Computed values

| Crystal | Space group | Case | Theory | Remark | Formation energy [eV] |
|---|---|---|---|---|---|
| tetragonal ordered Hg0.5Zn0.5Te | P-4m2, No. 115 | neutral Te vacancy, vs. pure elements, 32 atoms/cell | PET-OMat-S (machine-learned potential) | - | 1.60 |
| orthorhombic distrontium titanate | Fmmm, No. 69 | neutral Sr vacancy, (110) biaxial strain ε = -2% (indexed on the ordered crystal's axes), 35 atoms per cell, elemental reference states | PET-OMat-S (machine-learned potential) | - | 7.63 |
| monoclinic ordered Si0.5Ge2.5N4 | Pm, No. 6 | neutral antisite Si on the Ge sublattice (site 1 of 5), vs. pure elements, 28 atoms/cell | SCAN | doubtful: it includes the strain energy of another functional's geometry | -2.85 |
| Zr2Sn2S7Se | Cm | neutral Zr vacancy (next to 5 S and 1 Se), 24-atom cell, from the pure elements | DFT (PBE) | - | 5.53 |